Calculated properties

formula  case  method  remark  lg(k$_{upper}$ / s⁻¹) at 300 °C, 100 Pa of N$_{2}$
gas-phase reaction WOI → WI + O  -  a collision-limit estimate on PBE0-D3(BJ) with Lindemann falloff  not checked against measurements  -52.7
the gas-phase reaction Al(N(CH3)2)2(acac) → Al(N(CH3)2)2 + acac  acac: acetylacetonate  a collision-limit estimate on r2SCAN-D4//PBE0-D3(BJ) with Lindemann falloff  not checked against measurements  -28.5
gas-phase reaction WO2Cl2 → WO2Cl + Cl  -  a collision-limit estimate on ωB97M-V//PBE0-D3(BJ) with Lindemann falloff  not checked against measurements  -23.5
the gas-phase reaction WO3 → WO2 + O  -  a collision-limit estimate on ωB97M-V//PBE0-D3(BJ) with Lindemann falloff  not checked against measurements; spin-contaminated; the products need a change of spin  -38.5
gas-phase reaction AlHCl2 → AlHCl + Cl  -  a collision-limit estimate on CCSD(T)//PBE0-D3(BJ) with Lindemann falloff  not checked against measurements  -31.2
gas-phase reaction Al(iPr-amd)Cl2 → Al(CH3)Cl2 + CH3CH(CH3)NC(CH3)NCHCH3  iPr-amd: N,N'-diisopropylacetamidinate  transition-state theory on PBE0-D3(BJ) with Lindemann falloff  the same calculation in ωB97M-V missed its lab check on main-group rates; the saddle lies below the separated products; a bond opens before this saddle, over an unknown barrier  -10.3
the gas-phase reaction cyclo[CH(SiI3)CHCHCHCH] → cyclo[CH(SiI2)CHCHCHCH] + I  -  a collision-limit estimate on ωB97M(2)//PBE0-D3(BJ) with Lindemann falloff  not checked against measurements  -9.6
gas-phase reaction Al(CH2CHCH2)Cl2 → AlCl2 + CH2CHCH2  -  a collision-limit estimate on ωB97M(2)//PBE0-D3(BJ) with Lindemann falloff  not checked against measurements  -7.2